Computed values

Sc3PtSn3 (C2/m, monoclinic) by DFT-r2SCAN → g(E_F) 0.54 per eV per atom
Li2CaPbBr6 (R3) by r2SCAN+SOC → energy separation of the spin-split valence bands 94 meV, spin splitting Δ_CB 95 meV, spin-splitting parameter α of the conduction band 0.43 eV Å
PaRuP (P-6m2, hexagonal) by DFT-r2SCAN → unscreened Drude ħω_p 2.99 eV, lowest principal unscreened plasma frequency 2.33 eV, ħω of the lowest plasmon 17.22 eV, solar absorptance α_s (opaque) 44 %, visible light transmission (VLT) through a 10 nm film 18 %, hyperbolic bandwidth 0.37 eV
ZnTiMo(PO4)3 (R3c) by r2SCAN+U → G 43.3 GPa, E 117 GPa, Poisson's ratio ν 0.36, density 3.64 g/cm³, bulk modulus 135 GPa, universal anisotropy index A^U 0.12
Ca2AgAtO6 (R3, rhombohedral) by DFT-r2SCAN → first-neighbor distance r(At–O) 2.03 Å, first-neighbor distance r(Ag–O) 2.29 Å, first-neighbor distance r(Ca–O) 2.30 Å
RhPtGaAl (P4mm, tetragonal) by DFT-r2SCAN (remark: elastically unstable) → stiffness matrix element C11 209 GPa, stiffness matrix element C12 253 GPa, stiffness matrix element C13 144 GPa, stiffness matrix element C33 363 GPa, stiffness matrix element C44 81.0 GPa, stiffness matrix element C66 90.1 GPa
CaSn2Te3 (Immm, orthorhombic) by r2SCAN+rVV10 → atomic volume 32 Å3/atom
Cs2Ce2HfS6 (C2/m) by r2SCAN+rVV10 → saturation magnetization 0.067 T